Relaxed structures from a DFT study of these cases:
- tetrakis(dimethylamido)hafnium adsorbed on a full inhibitor layer of 1,2-ethanedithiol (bound by ethanedithiol → C2H5S2* + ½ H2; 3.2 per nm²) on bare Ru(0001)
- the reaction [C2H4S2]H* + Hf(NMe2)4 → [C2H4S2]Hf(NMe2)3* + HNMe2 (Hf(NMe2)4 = tetrakis(dimethylamido)hafnium) at a full inhibitor layer of 1,2-ethanedithiol (bound by ethanedithiol → C2H5S2* + ½ H2; 3.2 per nm²) on bare Ru(0001)
- the reaction Hf(NMe2)4 → C8H23HfN4* + H* (by C-H scission; Hf(NMe2)4 = tetrakis(dimethylamido)hafnium) at a full inhibitor layer of 1,2-ethanedithiol (bound by ethanedithiol → C2H5S2* + ½ H2; 3.2 per nm²) on bare Ru(0001)
- the reaction Hf(NMe2)4 → Hf(NMe2)3* + NMe2* (Hf(NMe2)4 = tetrakis(dimethylamido)hafnium) at a full inhibitor layer of 1,2-ethanedithiol (bound by ethanedithiol → C2H5S2* + ½ H2; 3.2 per nm²) on bare Ru(0001)
- tetrakis(dimethylamido)hafnium adsorbed on a full inhibitor layer of 1,2-ethanedithiol (bound by ethanedithiol → C2H5S2* + ½ H2; 3.2 per nm²), less one molecule per cell, on bare Ru(0001)
- the reaction [C2H4S2]H* + Hf(NMe2)4 → [C2H4S2]Hf(NMe2)3* + HNMe2 (Hf(NMe2)4 = tetrakis(dimethylamido)hafnium) at a full inhibitor layer of 1,2-ethanedithiol (bound by ethanedithiol → C2H5S2* + ½ H2; 3.2 per nm²), less one molecule per cell, on bare Ru(0001)
- the reaction Hf(NMe2)4 → C8H23HfN4* + H* (by C-H scission; Hf(NMe2)4 = tetrakis(dimethylamido)hafnium) at a full inhibitor layer of 1,2-ethanedithiol (bound by ethanedithiol → C2H5S2* + ½ H2; 3.2 per nm²), less one molecule per cell, on bare Ru(0001)
- the reaction Hf(NMe2)4 → Hf(NMe2)3* + NMe2* (Hf(NMe2)4 = tetrakis(dimethylamido)hafnium) at a full inhibitor layer of 1,2-ethanedithiol (bound by ethanedithiol → C2H5S2* + ½ H2; 3.2 per nm²), less one molecule per cell, on bare Ru(0001)

They can include metastable forms and reference structures, such as a clean host or a free molecule. Learned potentials proposed many of the starting structures, and made any amorphous part.

A slab (C18H49HfN4Ru100S10), relaxed in r2SCAN+rVV10 with the first 50 atoms held:
182
Lattice="13.485 0 0 -6.7425 11.6784 0 0 0 30" pbc="T T F"
Ru 0 1.557 6
Ru 2.697 1.557 6
Ru 5.394 1.557 6
Ru 8.091 1.557 6
Ru 10.788 1.557 6
Ru -1.349 3.893 6
Ru 1.348 3.893 6
Ru 4.045 3.893 6
Ru 6.742 3.893 6
Ru 9.439 3.893 6
Ru -2.697 6.229 6
Ru 0 6.229 6
Ru 2.697 6.229 6
Ru 5.394 6.229 6
Ru 8.091 6.229 6
Ru -4.046 8.564 6
Ru -1.349 8.564 6
Ru 1.348 8.564 6
Ru 4.045 8.564 6
Ru 6.742 8.564 6
Ru -5.394 10.9 6
Ru -2.697 10.9 6
Ru 0 10.9 6
Ru 2.697 10.9 6
Ru 5.394 10.9 6
Ru 1.348 0.779 8.126
Ru 4.045 0.779 8.126
Ru 6.742 0.779 8.126
Ru 9.439 0.779 8.126
Ru 12.136 0.779 8.126
Ru 0 3.114 8.126
Ru 2.697 3.114 8.126
Ru 5.394 3.114 8.126
Ru 8.091 3.114 8.126
Ru 10.788 3.114 8.126
Ru -1.349 5.45 8.126
Ru 1.348 5.45 8.126
Ru 4.045 5.45 8.126
Ru 6.742 5.45 8.126
Ru 9.439 5.45 8.126
Ru -2.697 7.786 8.126
Ru 0 7.786 8.126
Ru 2.697 7.786 8.126
Ru 5.394 7.786 8.126
Ru 8.091 7.786 8.126
Ru -4.046 10.121 8.126
Ru -1.349 10.121 8.126
Ru 1.348 10.121 8.126
Ru 4.045 10.121 8.126
Ru 6.742 10.121 8.126
Ru 2.705 1.568 10.244
Ru 8.084 1.571 10.239
Ru 10.802 1.557 10.245
Ru 1.339 3.883 10.241
Ru -2.692 6.226 10.229
Ru -0.009 6.216 10.228
Ru 2.7 6.225 10.222
Ru -4.043 8.571 10.224
Ru -1.353 8.574 10.226
Ru 1.348 8.567 10.236
Ru 4.051 8.57 10.248
Ru 6.744 8.564 10.221
Ru -5.399 10.896 10.244
Ru -2.688 10.912 10.233
Ru 0.01 10.899 10.242
Ru 2.697 10.883 10.249
Ru -0.013 1.565 10.252
Ru 5.399 1.565 10.256
Ru -1.356 3.877 10.262
Ru 4.057 3.892 10.258
Ru 6.733 3.879 10.277
Ru 9.441 3.887 10.269
Ru 5.397 6.217 10.263
Ru 8.083 6.212 10.255
Ru 5.393 10.9 10.267
Ru 9.431 0.749 12.24
Ru 1.367 0.761 12.302
Ru 4.069 0.775 12.278
Ru 6.722 0.768 12.318
Ru -1.357 5.487 12.343
Ru 1.347 5.485 12.265
Ru 9.426 5.472 12.297
Ru -2.71 7.798 12.267
Ru -0.035 7.813 12.301
Ru 2.688 7.81 12.285
Ru 5.417 7.775 12.286
Ru 8.095 7.776 12.27
Ru -4.008 10.125 12.311
Ru -1.316 10.093 12.31
Ru 1.347 10.123 12.277
Ru 6.737 10.119 12.306
Ru 12.158 0.773 12.363
Ru 5.418 3.034 12.403
Ru 0.05 3.128 12.37
Ru 2.632 3.128 12.364
Ru 8.157 3.101 12.358
Ru 10.695 3.057 12.375
Ru 6.738 5.414 12.376
Ru 4.045 5.477 12.354
Ru 4.022 10.118 12.365
H -1.373 3.838 13.284
H 4.076 3.872 13.268
S 2.62 6.304 14.026
S 6.796 8.449 14.008
H 9.72 0.591 14.086
N 9.415 2.776 14.111
S -2.584 6.439 14.082
S -4.466 11.432 14.167
S -0.335 9.108 14.261
S 5.836 1.623 14.36
S 1.299 3.192 14.382
S 12.272 1.027 14.722
C 9.263 1.442 14.674
S 3.467 9.753 14.666
S 6.649 5.071 14.781
H 8.226 1.192 14.876
H -0.103 5.05 14.89
H 4.027 8.555 14.922
H -1.731 11.117 14.854
H 0.033 1.508 15.002
H 9.405 4.694 14.991
H -5.282 10.852 15.104
C 9.636 3.669 15.241
H -2.589 9.162 15.183
C 4.784 0.395 15.321
H 6.336 10.505 15.302
C 3.303 0.627 15.443
H 3.025 1.678 15.368
C 0.793 4.685 15.392
H 4.962 6.67 15.381
C -1.672 8.659 15.497
H 9.835 1.358 15.602
H 10.677 3.594 15.589
C 1.763 5.831 15.593
C -1.922 7.185 15.656
C 6.805 7.729 15.711
C 5.973 6.47 15.756
C 5.675 11.222 15.788
H -1.024 6.63 15.927
H 1.221 6.739 15.88
H 7.851 7.553 15.963
H 9.019 3.363 16.105
C 4.338 10.599 16.084
H 0.423 11.616 16.134
H 4.123 4.318 16.244
H 5.207 0.411 16.325
H 2.527 5.632 16.34
H 2.944 0.232 16.399
H 0.517 4.261 16.364
H -2.69 7.006 16.416
H 6.392 8.486 16.388
H -1.321 9.087 16.442
H 3.639 11.337 16.47
Hf 6.613 3.119 16.6
H 6.128 11.576 16.72
H 8.697 5.532 16.781
H 5.911 6.113 16.789
H 4.437 9.816 16.84
H 2.864 3.271 16.885
C 7.565 0.131 17.128
C 3.822 3.751 17.135
H 1.812 11.336 17.161
N 7.651 1.547 17.445
N 4.838 2.782 17.476
C 8.374 5.454 17.819
H 0.201 11.265 17.86
H 3.638 4.464 17.956
N 7.274 4.523 17.958
H 8.084 6.462 18.157
H 3.56 1.313 18.286
H 9.583 1.328 18.28
H 9.242 5.155 18.432
C 8.583 1.709 18.549
C 4.447 1.908 18.552
H 5.262 1.227 18.8
H 8.684 2.754 18.83
C 6.748 4.615 19.308
H 8.26 1.141 19.436
H 4.185 2.473 19.46
H 5.932 3.911 19.463
H 6.377 5.63 19.523
H 7.526 4.4 20.058

A slab (C18H49HfN4Ru100S10), relaxed in r2SCAN+rVV10 with the first 50 atoms held:
182
Lattice="13.485 0 0 -6.7425 11.6784 0 0 0 30" pbc="T T F"
Ru 0 1.557 6
Ru 2.697 1.557 6
Ru 5.394 1.557 6
Ru 8.091 1.557 6
Ru 10.788 1.557 6
Ru -1.349 3.893 6
Ru 1.348 3.893 6
Ru 4.045 3.893 6
Ru 6.742 3.893 6
Ru 9.439 3.893 6
Ru -2.697 6.229 6
Ru 0 6.229 6
Ru 2.697 6.229 6
Ru 5.394 6.229 6
Ru 8.091 6.229 6
Ru -4.046 8.564 6
Ru -1.349 8.564 6
Ru 1.348 8.564 6
Ru 4.045 8.564 6
Ru 6.742 8.564 6
Ru -5.394 10.9 6
Ru -2.697 10.9 6
Ru 0 10.9 6
Ru 2.697 10.9 6
Ru 5.394 10.9 6
Ru 1.348 0.779 8.126
Ru 4.045 0.779 8.126
Ru 6.742 0.779 8.126
Ru 9.439 0.779 8.126
Ru 12.136 0.779 8.126
Ru 0 3.114 8.126
Ru 2.697 3.114 8.126
Ru 5.394 3.114 8.126
Ru 8.091 3.114 8.126
Ru 10.788 3.114 8.126
Ru -1.349 5.45 8.126
Ru 1.348 5.45 8.126
Ru 4.045 5.45 8.126
Ru 6.742 5.45 8.126
Ru 9.439 5.45 8.126
Ru -2.697 7.786 8.126
Ru 0 7.786 8.126
Ru 2.697 7.786 8.126
Ru 5.394 7.786 8.126
Ru 8.091 7.786 8.126
Ru -4.046 10.121 8.126
Ru -1.349 10.121 8.126
Ru 1.348 10.121 8.126
Ru 4.045 10.121 8.126
Ru 6.742 10.121 8.126
Ru 2.68 1.567 10.248
Ru 5.39 1.559 10.232
Ru 8.092 1.562 10.232
Ru 10.788 1.556 10.234
Ru 9.433 3.892 10.24
Ru -2.699 6.232 10.244
Ru 0.001 6.219 10.242
Ru 2.702 6.223 10.22
Ru -1.352 8.553 10.222
Ru 1.348 8.558 10.228
Ru 4.05 8.568 10.244
Ru 6.749 8.565 10.231
Ru -2.695 10.904 10.237
Ru -0.005 10.903 10.237
Ru 2.693 10.902 10.23
Ru -0.007 1.56 10.286
Ru -1.336 3.882 10.283
Ru 1.339 3.889 10.258
Ru 4.049 3.881 10.268
Ru 6.739 3.888 10.257
Ru 5.393 6.223 10.257
Ru 8.082 6.229 10.252
Ru -4.045 8.549 10.251
Ru -5.399 10.905 10.26
Ru 5.397 10.911 10.269
Ru 4.071 0.794 12.302
Ru 6.75 0.776 12.308
Ru 9.422 0.799 12.289
Ru 12.131 0.776 12.347
Ru 5.415 3.122 12.313
Ru 8.084 3.125 12.271
Ru 10.773 3.102 12.32
Ru -1.343 5.44 12.34
Ru 4.07 5.423 12.32
Ru 9.448 5.45 12.319
Ru 1.366 5.475 12.286
Ru -2.677 7.807 12.323
Ru 0.001 7.781 12.295
Ru 2.698 7.798 12.288
Ru 5.416 7.793 12.297
Ru 8.103 7.777 12.317
Ru -4.021 10.126 12.3
Ru -1.334 10.126 12.284
Ru 1.359 10.127 12.287
Ru 4.024 10.131 12.319
Ru 6.725 10.148 12.32
Ru 1.356 0.755 12.359
Ru 0.047 3.128 12.385
Ru 2.653 3.141 12.357
Ru 6.755 5.425 12.373
S 2.732 6.255 14.006
S 6.75 8.532 14.025
S 5.401 1.318 14.121
S 10.629 1.515 14.111
S -1.294 8.49 14.071
S -2.747 5.486 14.219
S 2.565 10.146 14.228
S -4.467 11.327 14.2
S 1.376 3.176 14.558
S 7.073 5.297 14.718
H 0.106 5.204 14.809
H 7.735 0.075 14.976
H -5.369 10.698 15.023
H 6.33 4.235 15.1
H 10.668 4.439 15.101
H 2.409 9.103 15.104
H -3.808 7.381 15.211
H -1.584 10.852 15.215
H 5.056 6.479 15.35
C 0.904 4.769 15.421
C 1.942 11.453 15.417
C 4.805 0.173 15.48
H 3.972 3.35 15.485
C -2.95 6.792 15.542
H 12.289 0.131 15.592
C 9.585 0.957 15.628
H -0.426 2.207 15.644
C 1.99 5.793 15.633
C 3.311 0.218 15.651
C -1.734 7.662 15.703
H 2.985 1.247 15.837
C 6.073 6.478 15.753
C 6.632 7.877 15.757
H 8.991 1.845 15.862
H 1.566 6.716 16.043
H -0.852 7.102 16.024
H 7.631 7.932 16.199
H 2.793 5.445 16.281
H 5.956 8.546 16.298
H 5.286 0.504 16.408
H 10.287 0.766 16.434
H 0.439 4.51 16.395
H -1.926 8.472 16.413
H 1.773 10.918 16.358
C 12.765 0.417 16.533
H 10.968 2.702 16.47
C 4.364 3.505 16.491
H -3.195 6.243 16.458
H -3.752 11.255 16.476
N -0.545 1.894 16.618
H 5.243 2.857 16.623
H 4.717 4.54 16.559
H -6.485 11.615 16.586
H 6.087 6.07 16.769
C 11.788 2.639 17.18
H 12.17 0.067 17.375
H -1.378 3.65 17.432
N 3.369 3.25 17.501
Hf 1.459 2.588 17.593
H 11.444 2.151 18.094
H 1.86 5.536 18.253
H 3.829 0.802 18.51
N 1.739 0.908 18.708
H 0.213 5.984 18.722
C 3.913 3.548 18.821
H -3.703 10.925 18.819
N 0.684 3.927 18.925
H 4.2 4.607 18.902
H 4.814 2.949 19.017
C 1.062 5.326 18.965
C 3.019 0.321 19.058
H -6.121 10.842 19.138
H -0.298 0.667 19.204
C 0.678 0.227 19.419
H 3.192 3.333 19.614
H -1.172 4.215 19.9
H -0.521 2.576 20.005
C -0.243 3.63 19.993
H 1.419 5.611 19.966
H 3.224 0.415 20.135
H 0.828 0.273 20.507
H 0.19 3.867 20.976

A slab (C16H42HfN3Ru100S10), relaxed in r2SCAN+rVV10 with the first 50 atoms held:
172
Lattice="13.485 0 0 -6.7425 11.6784 0 0 0 30" pbc="T T F"
Ru 0 1.557 6
Ru 2.697 1.557 6
Ru 5.394 1.557 6
Ru 8.091 1.557 6
Ru 10.788 1.557 6
Ru -1.349 3.893 6
Ru 1.348 3.893 6
Ru 4.045 3.893 6
Ru 6.742 3.893 6
Ru 9.439 3.893 6
Ru -2.697 6.229 6
Ru 0 6.229 6
Ru 2.697 6.229 6
Ru 5.394 6.229 6
Ru 8.091 6.229 6
Ru -4.046 8.564 6
Ru -1.349 8.564 6
Ru 1.348 8.564 6
Ru 4.045 8.564 6
Ru 6.742 8.564 6
Ru -5.394 10.9 6
Ru -2.697 10.9 6
Ru 0 10.9 6
Ru 2.697 10.9 6
Ru 5.394 10.9 6
Ru 1.348 0.779 8.126
Ru 4.045 0.779 8.126
Ru 6.742 0.779 8.126
Ru 9.439 0.779 8.126
Ru 12.136 0.779 8.126
Ru 0 3.114 8.126
Ru 2.697 3.114 8.126
Ru 5.394 3.114 8.126
Ru 8.091 3.114 8.126
Ru 10.788 3.114 8.126
Ru -1.349 5.45 8.126
Ru 1.348 5.45 8.126
Ru 4.045 5.45 8.126
Ru 6.742 5.45 8.126
Ru 9.439 5.45 8.126
Ru -2.697 7.786 8.126
Ru 0 7.786 8.126
Ru 2.697 7.786 8.126
Ru 5.394 7.786 8.126
Ru 8.091 7.786 8.126
Ru -4.046 10.121 8.126
Ru -1.349 10.121 8.126
Ru 1.348 10.121 8.126
Ru 4.045 10.121 8.126
Ru 6.742 10.121 8.126
Ru 2.679 1.558 10.246
Ru 5.393 1.556 10.236
Ru 8.096 1.558 10.239
Ru 10.789 1.553 10.231
Ru 9.429 3.895 10.235
Ru -2.7 6.233 10.241
Ru -0.001 6.224 10.24
Ru 2.7 6.227 10.222
Ru 8.079 6.23 10.245
Ru -4.046 8.55 10.247
Ru -1.35 8.556 10.224
Ru 1.35 8.564 10.242
Ru 6.748 8.563 10.237
Ru -2.693 10.905 10.238
Ru 0 10.904 10.246
Ru 2.695 10.905 10.238
Ru -0.001 1.557 10.279
Ru -1.341 3.89 10.262
Ru 1.338 3.892 10.254
Ru 4.044 3.882 10.263
Ru 6.739 3.885 10.251
Ru 5.393 6.224 10.255
Ru 4.045 8.566 10.252
Ru -5.4 10.902 10.264
Ru 5.403 10.903 10.269
Ru 4.079 0.8 12.305
Ru 6.746 0.788 12.325
Ru 9.435 0.808 12.312
Ru 12.149 0.766 12.339
Ru 2.66 3.127 12.332
Ru 5.407 3.125 12.3
Ru 8.088 3.122 12.271
Ru 10.774 3.116 12.303
Ru -1.35 5.444 12.333
Ru 4.057 5.426 12.313
Ru 1.358 5.472 12.285
Ru 9.444 5.454 12.309
Ru -2.679 7.809 12.313
Ru 0.001 7.785 12.298
Ru 2.697 7.803 12.303
Ru 5.418 7.787 12.303
Ru 8.099 7.77 12.314
Ru -4.021 10.124 12.298
Ru -1.333 10.127 12.288
Ru 1.371 10.147 12.319
Ru 4.031 10.131 12.327
Ru 6.728 10.125 12.325
Ru 1.358 0.747 12.374
Ru 0.035 3.14 12.357
Ru 6.746 5.412 12.364
S 2.707 6.2 14.011
S 10.732 1.588 14.071
S 6.758 8.419 14.078
S -1.31 8.488 14.066
S 5.389 1.344 14.152
S -2.775 5.493 14.213
S 2.624 10.275 14.247
S -4.453 11.295 14.215
S 1.158 3.125 14.486
S 6.945 5.062 14.687
H 6.104 4.034 14.969
H 0.126 5.242 15.016
H -5.34 10.672 15.043
H 10.577 4.439 15.07
H 2.521 9.235 15.137
H 7.881 0.159 15.238
H 4.974 6.326 15.246
H -3.844 7.394 15.185
H -1.527 10.848 15.188
C 4.838 0.153 15.477
C 0.934 4.696 15.511
C -2.99 6.806 15.529
C 2.156 11.585 15.536
H 12.304 0.229 15.609
C 9.749 1.154 15.627
C 3.348 0.157 15.667
C 2.161 5.559 15.663
C 5.964 6.259 15.702
C -1.777 7.68 15.698
H 9.111 2.031 15.762
C 6.603 7.62 15.764
H 6.234 10.321 15.772
H 3.005 1.165 15.904
H -0.898 7.131 16.043
H 3.005 5.02 16.094
H 7.606 7.594 16.199
H 1.936 6.431 16.285
H 5.315 0.477 16.408
H 10.481 1.107 16.432
H -3.245 6.265 16.447
H 5.975 8.289 16.358
H -1.985 8.498 16.395
C 5.958 11.207 16.355
H 0.599 4.436 16.535
H 2.154 11.039 16.483
H -3.685 11.161 16.475
Hf 0.517 2.077 16.715
H 3.571 2.955 16.655
H -1.482 4.521 16.692
H 5.896 5.827 16.706
H 5.143 10.931 17.045
N 0.349 0.101 17.056
H 10.528 3.766 17.299
C -1.89 3.934 17.515
H -5.417 9.959 17.49
N -1.185 2.679 17.671
C 3.379 2.896 17.729
N 1.997 2.558 18.011
C -5.798 10.863 17.992
H 4.068 2.149 18.152
H 3.644 3.869 18.17
H -1.836 4.547 18.429
H -4.969 11.339 18.519
H 10.628 1.741 18.571
H 6.955 10.519 18.741
C 11.699 1.915 18.751
H 12.188 0.947 18.863
C 1.75 2.582 19.441
H 0.727 2.28 19.669
H 11.775 2.451 19.71
H 1.905 3.588 19.86
H 2.43 1.899 19.972

A slab (C16H44HfN4Ru100S8), relaxed in r2SCAN+rVV10 with the first 50 atoms held:
173
Lattice="13.485 0 0 -6.7425 11.6784 0 0 0 27.5" pbc="T T F"
Ru 0 1.557 6
Ru 2.697 1.557 6
Ru 5.394 1.557 6
Ru 8.091 1.557 6
Ru 10.788 1.557 6
Ru -1.349 3.893 6
Ru 1.348 3.893 6
Ru 4.045 3.893 6
Ru 6.742 3.893 6
Ru 9.439 3.893 6
Ru -2.697 6.229 6
Ru 0 6.229 6
Ru 2.697 6.229 6
Ru 5.394 6.229 6
Ru 8.091 6.229 6
Ru -4.046 8.564 6
Ru -1.349 8.564 6
Ru 1.348 8.564 6
Ru 4.045 8.564 6
Ru 6.742 8.564 6
Ru -5.394 10.9 6
Ru -2.697 10.9 6
Ru 0 10.9 6
Ru 2.697 10.9 6
Ru 5.394 10.9 6
Ru 1.348 0.779 8.126
Ru 4.045 0.779 8.126
Ru 6.742 0.779 8.126
Ru 9.439 0.779 8.126
Ru 12.136 0.779 8.126
Ru 0 3.114 8.126
Ru 2.697 3.114 8.126
Ru 5.394 3.114 8.126
Ru 8.091 3.114 8.126
Ru 10.788 3.114 8.126
Ru -1.349 5.45 8.126
Ru 1.348 5.45 8.126
Ru 4.045 5.45 8.126
Ru 6.742 5.45 8.126
Ru 9.439 5.45 8.126
Ru -2.697 7.786 8.126
Ru 0 7.786 8.126
Ru 2.697 7.786 8.126
Ru 5.394 7.786 8.126
Ru 8.091 7.786 8.126
Ru -4.046 10.121 8.126
Ru -1.349 10.121 8.126
Ru 1.348 10.121 8.126
Ru 4.045 10.121 8.126
Ru 6.742 10.121 8.126
Ru 10.79 1.545 10.23
Ru 0.003 1.568 10.245
Ru 2.695 1.554 10.243
Ru 5.389 1.565 10.238
Ru 4.05 3.9 10.239
Ru 6.743 3.896 10.244
Ru 9.431 3.89 10.243
Ru -2.697 6.233 10.246
Ru 5.39 6.221 10.247
Ru -1.346 8.549 10.228
Ru 1.353 8.559 10.239
Ru 4.037 8.556 10.239
Ru 6.749 8.562 10.232
Ru -2.699 10.89 10.239
Ru 8.08 1.558 10.252
Ru -1.337 3.89 10.262
Ru 1.342 3.894 10.253
Ru 0.011 6.227 10.253
Ru 2.698 6.228 10.251
Ru 8.082 6.233 10.257
Ru -4.047 8.559 10.262
Ru -5.395 10.9 10.261
Ru -0.007 10.905 10.251
Ru 2.692 10.907 10.251
Ru 5.407 10.902 10.262
Ru 4.086 0.791 12.303
Ru 6.775 0.783 12.297
Ru 9.431 0.806 12.335
Ru 12.154 0.78 12.322
Ru 0.057 3.137 12.299
Ru 5.378 3.11 12.339
Ru 8.087 3.114 12.274
Ru 10.78 3.119 12.295
Ru 2.668 3.159 12.279
Ru 1.375 5.43 12.305
Ru 4.013 5.451 12.291
Ru 9.454 5.45 12.328
Ru 2.703 7.717 12.283
Ru -2.686 7.805 12.324
Ru 0.038 7.764 12.329
Ru 5.373 7.763 12.313
Ru 8.095 7.772 12.33
Ru -4.038 10.149 12.332
Ru -1.333 10.129 12.304
Ru 1.358 10.136 12.332
Ru 4.025 10.112 12.319
Ru 6.724 10.129 12.32
Ru 1.345 0.805 12.36
Ru -1.32 5.426 12.357
Ru 6.738 5.411 12.367
S 10.811 1.452 14.074
S -1.314 8.49 14.058
S 6.708 8.47 14.052
S 5.116 1.696 14.199
S -2.717 5.461 14.227
S 2.67 10.063 14.217
S -4.601 11.425 14.23
S 7.003 5.197 14.712
H 2.937 2.531 14.878
H 6.269 4.098 15.012
H 1.308 6.935 15.044
H -5.538 10.849 15.045
H 10.717 4.399 15.085
H 4.916 6.32 15.122
H 2.678 8.987 15.055
H -0.579 3.328 15.224
H -3.775 7.316 15.302
H 8.427 0.237 15.372
C 3.665 1.862 15.355
H 1.978 5.397 15.577
C 5.876 6.326 15.647
C -2.882 6.747 15.571
C 2.574 11.322 15.587
C 3.059 0.522 15.672
C 10.548 0.503 15.668
H 2.952 6.861 15.701
C -1.676 7.638 15.688
C 6.422 7.728 15.738
C 1.93 6.465 15.825
H 4.717 11.601 15.826
H 1.055 3.331 15.879
H -0.775 7.088 15.967
H -2.923 11.476 15.978
C 0.015 3.086 16.12
H 5.697 8.38 16.234
H -0.039 1.992 16.257
H 4.035 2.329 16.274
H 7.374 7.769 16.273
H -1.856 8.435 16.415
H 2.299 0.615 16.452
H 10.443 1.247 16.458
H -3.055 6.176 16.489
H 2.428 10.745 16.505
H 5.767 5.895 16.646
H 0.851 8.697 16.809
H 10.986 3.56 16.923
N 1.435 6.691 17.168
N -0.425 3.799 17.305
C 1.45 8.091 17.51
H 2.478 8.495 17.481
C -1.749 3.402 17.718
H 4.499 3.976 17.92
H 11.696 2.333 17.98
Hf 0.85 5.078 18.265
H 3.096 2.011 18.412
H 3.901 5.585 18.365
H -1.359 6.605 18.521
H 1.06 8.251 18.518
H -2.07 3.969 18.596
N 2.54 4.033 18.725
C 3.895 4.532 18.656
H 1.475 2.257 19.084
C 2.502 2.634 19.099
H 4.412 4.443 19.623
C -1.224 6.546 19.612
N -0.052 5.757 19.943
H -2.147 6.115 20.029
H -1.143 7.581 19.978
H 2.907 2.473 20.11
C 0.171 5.658 21.365
H 1.065 5.067 21.567
H 0.306 6.648 21.824
H -0.679 5.179 21.875

A slab (C16H44HfN4Ru100S8), relaxed in r2SCAN+rVV10 with the first 50 atoms held:
173
Lattice="13.485 0 0 -6.7425 11.6784 0 0 0 27.5" pbc="T T F"
Ru 0 1.557 6
Ru 2.697 1.557 6
Ru 5.394 1.557 6
Ru 8.091 1.557 6
Ru 10.788 1.557 6
Ru -1.349 3.893 6
Ru 1.348 3.893 6
Ru 4.045 3.893 6
Ru 6.742 3.893 6
Ru 9.439 3.893 6
Ru -2.697 6.229 6
Ru 0 6.229 6
Ru 2.697 6.229 6
Ru 5.394 6.229 6
Ru 8.091 6.229 6
Ru -4.046 8.564 6
Ru -1.349 8.564 6
Ru 1.348 8.564 6
Ru 4.045 8.564 6
Ru 6.742 8.564 6
Ru -5.394 10.9 6
Ru -2.697 10.9 6
Ru 0 10.9 6
Ru 2.697 10.9 6
Ru 5.394 10.9 6
Ru 1.348 0.779 8.126
Ru 4.045 0.779 8.126
Ru 6.742 0.779 8.126
Ru 9.439 0.779 8.126
Ru 12.136 0.779 8.126
Ru 0 3.114 8.126
Ru 2.697 3.114 8.126
Ru 5.394 3.114 8.126
Ru 8.091 3.114 8.126
Ru 10.788 3.114 8.126
Ru -1.349 5.45 8.126
Ru 1.348 5.45 8.126
Ru 4.045 5.45 8.126
Ru 6.742 5.45 8.126
Ru 9.439 5.45 8.126
Ru -2.697 7.786 8.126
Ru 0 7.786 8.126
Ru 2.697 7.786 8.126
Ru 5.394 7.786 8.126
Ru 8.091 7.786 8.126
Ru -4.046 10.121 8.126
Ru -1.349 10.121 8.126
Ru 1.348 10.121 8.126
Ru 4.045 10.121 8.126
Ru 6.742 10.121 8.126
Ru 10.792 1.548 10.246
Ru 2.69 1.561 10.238
Ru 5.389 1.567 10.23
Ru 4.048 3.899 10.245
Ru 9.441 3.897 10.242
Ru 5.391 6.224 10.248
Ru -1.345 8.55 10.227
Ru 1.351 8.563 10.245
Ru 4.042 8.558 10.238
Ru 6.747 8.566 10.226
Ru -2.7 10.892 10.233
Ru -0.002 10.903 10.249
Ru 2.697 10.89 10.236
Ru 5.405 10.906 10.249
Ru -0.003 1.57 10.25
Ru 8.084 1.551 10.258
Ru -1.333 3.899 10.253
Ru 1.344 3.892 10.253
Ru 6.746 3.897 10.258
Ru -2.695 6.227 10.25
Ru 0.01 6.226 10.258
Ru 2.699 6.23 10.254
Ru 8.081 6.229 10.256
Ru -4.048 8.556 10.255
Ru -5.397 10.9 10.262
Ru 4.066 0.793 12.289
Ru 6.745 0.768 12.31
Ru 9.435 0.817 12.302
Ru 12.177 0.789 12.279
Ru 10.813 3.042 12.324
Ru 0.027 3.114 12.305
Ru 5.369 3.134 12.335
Ru 8.096 3.11 12.293
Ru 2.661 3.164 12.287
Ru 1.383 5.435 12.305
Ru 4.014 5.455 12.294
Ru 9.457 5.469 12.326
Ru 2.7 7.727 12.283
Ru -2.684 7.806 12.317
Ru 0.04 7.765 12.332
Ru 5.376 7.774 12.312
Ru 8.102 7.771 12.325
Ru -4.039 10.149 12.321
Ru -1.336 10.128 12.298
Ru 1.37 10.146 12.336
Ru 4.037 10.142 12.335
Ru 6.71 10.147 12.327
Ru 1.34 0.81 12.381
Ru -1.326 5.428 12.359
Ru 6.733 5.426 12.371
S 6.718 8.486 14.045
S 5.233 1.627 14.108
S -1.318 8.506 14.054
S 9.665 2.168 14.204
S -2.737 5.494 14.234
S 2.708 10.201 14.21
S -4.529 11.394 14.222
S 7.011 5.249 14.72
H 11.353 0.617 15.008
H 6.328 4.123 15.039
H 1.321 7.004 15.006
H 10.624 4.437 15.093
H 4.889 6.329 15.085
H 2.689 9.126 15.052
H -5.435 10.799 15.061
H 3.224 2.373 15.217
H -0.805 3.256 15.241
H -3.81 7.369 15.261
C 10.376 0.926 15.4
C 3.958 1.6 15.473
C 3.321 0.246 15.64
H 1.991 5.486 15.598
C 5.839 6.352 15.627
C -2.927 6.794 15.552
C 2.723 11.426 15.623
H 0.87 3.445 15.736
H 2.942 6.965 15.722
C -1.716 7.676 15.686
C 6.362 7.763 15.725
H -2.669 11.138 15.735
H 8.427 0.056 15.769
C 1.921 6.56 15.818
H -0.824 7.119 15.982
C -0.118 3.14 16.096
H 5.608 8.415 16.175
H 10.518 1.457 16.343
H -0.067 2.061 16.324
H 7.289 7.823 16.303
H 4.478 1.877 16.395
H -1.898 8.48 16.405
H 2.664 0.24 16.514
H -3.124 6.236 16.474
H 3.057 10.844 16.487
H 5.719 5.923 16.626
H 0.79 8.799 16.703
H 10.875 3.636 16.99
N 1.373 6.809 17.137
N -0.523 3.914 17.255
C 1.352 8.216 17.451
H 2.374 8.633 17.475
C -1.817 3.511 17.749
H 4.368 4.017 17.766
H 11.657 2.448 18.044
Hf 0.761 5.192 18.212
H 3.824 5.641 18.233
H 2.918 2.092 18.262
H 0.901 8.39 18.431
C 3.805 4.588 18.524
H -1.454 6.725 18.543
H -2.103 4.097 18.626
N 2.441 4.122 18.637
H 1.343 2.372 19.021
C 2.38 2.719 18.991
H 4.352 4.487 19.474
C -1.292 6.641 19.629
N -0.113 5.848 19.914
H 2.829 2.527 19.977
H -1.206 7.668 20.017
H -2.206 6.2 20.056
C 0.144 5.717 21.327
H 1.041 5.119 21.492
H 0.297 6.697 21.804
H -0.693 5.231 21.85
